Q: What does DFT (r2SCAN) give for BaGeC (Cmcm, No. 63)?
A: The density is 4.96 g/cm³, the energy above competing phases is -16 meV/atom, the cohesive energy is 5.01 eV/atom and the states at Fermi level is 0.26 per eV per atom.

Q: What does DFT (r2SCAN) give for Ir3YB (Cm, No. 8) (spin-paired calculation)?
A: The density is 14.85 g/cm³, the cohesive energy is 7.05 eV/atom and the states at Fermi level is 0.441 per eV per atom.

Task: estimate the DFT (r2SCAN) result for Ru2HgAgO7 (Imma, No. 74).
Answer: density 7.90 g/cm³, energy above competing phases 1 meV/atom, cohesive energy 4.05 eV/atom and states at Fermi level 0.19 per eV per atom

Task: estimate the DFT (r2SCAN) result for Al6Zr3Ge (Cmmm, No. 65).
Answer: density 4.67 g/cm³, energy above competing phases 152 meV/atom, cohesive energy 4.69 eV/atom and states at Fermi level 0.47 per eV per atom